Calculated properties

r2SCAN+rVV10 gives an inhibitor layer of acetylacetone (enol) (bound by Hacac + OH* → C5H7O2* + H2O) on amorphous HfO$_{2}$ with 6.7×10¹⁴ OH/cm² (1.19 nm² supercell) (remark: this method missed its lab check on layers' densities and losses; one patch of a glass that a learned potential made) an areal density at saturation (limit: no sites left, or further molecules bound more than 1.1 eV less strongly than the first) of 3.3 molecules per nm².
ωB97M-V//r2SCAN+rVV10 gives an inhibitor layer of FC6H4NH2 (bound by FC6H4NH2 → C6H5NF* + H*, opening a bond of the surface) on methylated a-SiO$_{2}$ slab modeling SiOCH, bearing 2.8 Si-CH$_{3}$ groups and 1.4 OH groups per nm² (1.45 nm² supercell) (remark: r2SCAN+rVV10 missed its lab check on layers' densities and losses; one patch of a glass that a learned potential made; the slab may have a lower form; this layer may not form) an areal density at saturation (limit: no sites left, or further molecules bound more than 0.7 eV less strongly than the first) of 3.4 molecules per nm².
r2SCAN+rVV10 gives an inhibitor layer of butanethiol (bound by BuSH → C4H9S* + ½ H2) on clean Cu(110) (1.08 nm² supercell) (remark: this method missed its lab check on layers' densities and losses) an areal density at saturation (limit: no sites left, or further molecules bound more than 1.4 eV less strongly than the first) of 5.6 molecules per nm².
rev-vdW-DF2//r2SCAN+rVV10 predicts that an inhibitor layer of 2,2,6,6-tetramethyl-3,5-heptanedione (enol) (bound by Hthd + OH* → C11H19O2* + H2O) on amorphous Al$_{2}$O$_{3}$ with 7.2×10¹⁴ OH/cm² (1.11 nm² supercell) (remark: r2SCAN+rVV10 missed its lab check on layers' densities and losses; one patch of a glass that a learned potential made; the slab has a lower form) has an areal density at saturation (limit: no sites left, or further molecules bound more than 1.0 eV less strongly than the first) of 1.8 molecules per nm².
HSE06-D3(BJ)//r2SCAN+rVV10 gives an inhibitor layer of hexafluoroacetylacetone (enol) (bound by Hhfac + NH2* → C5HO2F6* + NH3) on NH$_{2}$/NH-terminated amorphous Si$_{3}$N$_{4}$ (4.3 NH$_{2}$/nm², 4.3 NH/nm²) (1.16 nm² supercell) (remark: r2SCAN+rVV10 missed its lab check on layers' densities and losses; one patch of a glass that a learned potential made; the slab has a lower form) an areal density at saturation (limit: no sites left, or further molecules bound more than 0.5 eV less strongly than the first) of 1.7 molecules per nm².
optB88-vdW//r2SCAN+rVV10 predicts that an inhibitor layer of pentanenitrile (bound by BuCN → C5H8N* + ½ H2) on clean Ru(0001) (1.57 nm² supercell) (remark: r2SCAN+rVV10 missed its lab check on layers' densities and losses) has an areal density at saturation (limit: no sites left, or further molecules bound more than 1.4 eV less strongly than the first) of 2.5 molecules per nm².
r2SCAN+rVV10 gives an inhibitor layer of methoxytrimethylsilane (bound by SiMe3(OMe) → SiC4H11O* + ½ H2) on bare Mo(110) (1.54 nm² cell) (remark: this method missed its lab check on layers' densities and losses) an areal density at saturation (limit: no sites left, or further molecules bound more than 0.9 eV less strongly than the first) of 2.6 molecules per nm².
RPBE//r2SCAN+rVV10 predicts that an inhibitor layer of CF3COOH (bound by CF3COOH → C2OF3* + O* + ½ H2) on bare W(110) (1.48 nm² cell) (remark: r2SCAN+rVV10 missed its lab check on layers' densities and losses; the first product reacted further) has an areal density at saturation (limit: no sites left, or further molecules bound more than 2.0 eV less strongly than the first) of 3.4 molecules per nm².
RPBE//r2SCAN+rVV10 predicts that an inhibitor layer of chlorotrimethylsilane (bound by SiMe3Cl → SiC3H9* + Cl*) on TiN (100), bare (1.78 nm² supercell) (remark: r2SCAN+rVV10 missed its lab check on layers' densities and losses; its electronic state is in doubt) has an areal density at saturation (limit: no sites left, or further molecules bound more than 0.5 eV less strongly than the first) of 1.1 molecules per nm².